Q: What does transition-state theory on HSE06-D3(BJ)//r²SCAN+rVV10 give for the reaction BCl3(g) + H* → BCl2* + HCl(g) (exchange with a surface group; the two bonds swap partners) at a surface Si atom on H/Si(111) (1.15 nm² supercell) (remark: not checked against measurements)?
A: The log10 of the number of barrier crossings per second per free site from the gas at 1 Torr and 400 °C is -7.3, the log10 of the number of barrier crossings per second per free site from the gas at 1 Torr and 600 °C is -5.0, the log10 of the number of barrier crossings per second per free site from the gas at 1 Torr and 800 °C is -3.6, the log10 of the number of barrier crossings per second per free site from the gas at 1 Torr and 1000 °C is -2.6, the log10 surface reaction rate constant (s⁻¹, from the adsorbed state, 400 °C) is 0.9 and the log10 surface reaction rate constant (s⁻¹, from the adsorbed state, 600 °C) is 3.5.

Q: What does transition-state theory on r²SCAN+rVV10 give for the etch step (*O)SiF3 + H2(g) → *OH + SiHF3(g) (H2 breaking the last Si-O back bond; once the site has reacted with 2 HF) on α-cristobalite SiO2(101) with 4.9 single silanols per nm² (1.63 nm² cell) (remark: this method missed its lab check on barriers)?
A: The decadic logarithm of the barrier-crossing frequency per vacant site in s⁻¹ from the gas at 1 Torr and 25 °C is -35.5, the decadic logarithm of the barrier-crossing frequency per vacant site in s⁻¹ from the gas at 1 Torr and 250 °C is -19.3 and the decadic logarithm of the barrier-crossing frequency per vacant site in s⁻¹ from the gas at 1 Torr and 600 °C is -10.8.

Task: estimate the transition-state theory on HSE06-D3(BJ)//r²SCAN+rVV10 result for the reaction Si2H6(g) → SiH3* + SiH3* (dissociative adsorption) at the two atoms of one dimer (bare Si and bare Si) on H-terminated Si(001)-(2×1) apart from the reaction site, with one subsurface Ge atom directly below the reaction site (2.36 nm² surface cell) (remark: r2SCAN+rVV10 missed its lab check on barriers).
Answer: log10 of the number of barrier crossings per second per free site from the gas at 1 Torr, 400 °C 2.8, log10 of the number of barrier crossings per second per free site from the gas at 1 Torr, 600 °C 2.6, log10 of the number of barrier crossings per second per free site from the gas at 1 Torr, 800 °C 2.5, log10 of the number of barrier crossings per second per free site from the gas at 1 Torr, 1000 °C 2.4, log10 k_ads→TS (k in s⁻¹) at 400 °C 9.3 and log10 k_ads→TS (k in s⁻¹) at 600 °C 10.0